DFT results

Pd2Au5AgHg in Cm, no. 8
functional: LDA
density of states within about 0.4 eV of the Fermi level: 0.346 states/eV per atom

MgRh4In3 in I4/mmm, no. 139, neutral Mg-on-In antisite (site 1 of 2), 32 atoms per supercell
functional: r2SCAN
density of states within about 0.4 eV of the Fermi level: 0.254 states/eV per atom

HfZr3NbS10 in P3m1, no. 156, Sb dopant on a S site (site 7 of 10), substitution level 1/30
functional: rev-vdW-DF2
density of states within about 0.4 eV of the Fermi level: 0.285 states/eV per atom

Hf5Ru3 in P4/mmm
functional: r²SCAN+SOC
density of states within about 0.4 eV of the Fermi level: 0.690 states/eV per atom

NbVAu in Cmmm, no. 65
functional: TPSS
density of states within about 0.4 eV of the Fermi level: 0.790 states/eV per atom

TaW3S2Se6 in P-6m2, no. 187, Sb dopant on a Se site (site 2 of 3), Sb doping level: 16.7%
functional: mBEEF
density of states within about 0.4 eV of the Fermi level: 0.353 states/eV per atom

IrO2 in Pa-3, no. 205, Br dopant on an O site, substitution level 1/16
functional: HSE06
density of states within about 0.4 eV of the Fermi level: 0.522 states/eV per atom

Hf2TiTaN in P4/mmm
functional: WC
density of states within about 0.4 eV of the Fermi level: 0.750 states/eV per atom

1T-TiS2 in P-3m1, no. 164
functional: rVV10
density of states within about 0.4 eV of the Fermi level: 0.252 states/eV per atom

Y4CNS2 in P2/m, no. 10
functional: HISS
density of states within about 0.4 eV of the Fermi level: 0.199 states/eV per atom

K3Sb2 in C2/c
functional: r²SCAN+SOC
density of states within about 0.4 eV of the Fermi level: 0.648 states/eV per atom

Zr2CoPt in Pmc2_1, no. 26
functional: SCAN
density of states within about 0.4 eV of the Fermi level: 0.747 states/eV per atom

Ta2W2SSe7 in P3m1, no. 156
functional: r²SCAN+rVV10
density of states within about 0.4 eV of the Fermi level: 0.346 states/eV per atom

Mg3Y3PtCuAl in P3, no. 143, neutral native Y interstitial, 27 atoms per supercell
functional: HSE06
density of states within about 0.4 eV of the Fermi level: 0.474 states/eV per atom

TiIrAu in C2/m, no. 12, Ni dopant on an Ir site, substitution level 1/12
functional: PBEsol
density of states within about 0.4 eV of the Fermi level: 0.633 states/eV per atom

Zr3PdNiCuAl3 in P-6, no. 174, neutral Zr vacancy defect, 27 atoms per supercell
functional: PBEsol
density of states within about 0.4 eV of the Fermi level: 0.696 states/eV per atom

Rb2AgBr3Cl in Amm2, no. 38, Se dopant on a Cl site, Se doping level: 25%
functional: optB86b-vdW
density of states within about 0.4 eV of the Fermi level: 0.419 states/eV per atom

Cr3B2 in P4/mbm, no. 127
functional: HSE06
density of states within about 0.4 eV of the Fermi level: 0.498 states/eV per atom

Ta3WCr8 in P3m1, no. 156, Mn dopant on a Cr site (site 2 of 4), substitution level 1/24
functional: r²SCAN+SOC
density of states within about 0.4 eV of the Fermi level: 1.010 states/eV per atom

pyrite-type PdSe2, Mn dopant on a Pd site, substitution level 1/8
functional: PBEsol
density of states within about 0.4 eV of the Fermi level: 0.583 states/eV per atom

Sr3In11 in C2/m, no. 12, Ge dopant on an In site (10-fold site), substitution level 1/22
functional: r2SCAN
density of states within about 0.4 eV of the Fermi level: 0.363 states/eV per atom

ZrGe in Pnma, no. 62
functional: LDA
density of states within about 0.4 eV of the Fermi level: 0.322 states/eV per atom

Ba3SrMg8 in P3m1, no. 156, neutral Sr-on-Ba antisite (next to 3 Ba, 12 Mg and 1 Sr), 36 atoms per supercell
functional: SCAN
density of states within about 0.4 eV of the Fermi level: 0.759 states/eV per atom

Pd3NiSi4 in Pm, no. 6
functional: HSE06
density of states within about 0.4 eV of the Fermi level: 0.235 states/eV per atom

SrAgSi in P63/mmc, neutral C interstitial, 24-atom cell
functional: rev-vdW-DF2
density of states within about 0.4 eV of the Fermi level: 0.592 states/eV per atom

Mg3Y3Ir2Al in P31m, no. 157, Ag dopant on an Ir site, substitution level 1/6
functional: HISS
density of states within about 0.4 eV of the Fermi level: 0.503 states/eV per atom

La3AuAl3Si2 in P-62m, no. 189
functional: PBEsol
density of states within about 0.4 eV of the Fermi level: 0.480 states/eV per atom

YB4 in P4/mbm, no. 127, Ga dopant on a B site (site 1 of 3), substitution level 1/32
functional: r2SCAN
density of states within about 0.4 eV of the Fermi level: 0.120 states/eV per atom

HfTi3Cu2 in P4mm
functional: HSE06
density of states within about 0.4 eV of the Fermi level: 0.421 states/eV per atom

La4Y2Sb3P in Amm2, no. 38
functional: vdW-DF-cx
density of states within about 0.4 eV of the Fermi level: 0.865 states/eV per atom

NiAl2O4 in Fd-3m
functional: SCAN+rVV10
remark: doubtful: the cells may be in different spin or electronic states, so their differences needn't come from the stated change
density of states within about 0.4 eV of the Fermi level: 0.429 states/eV per atom
largest spin moment on one atom: 1.656 μB

TaIrSi in Pnma, no. 62, Zr dopant on a Ta site, substitution level 1/8
functional: r2SCAN
density of states within about 0.4 eV of the Fermi level: 0.318 states/eV per atom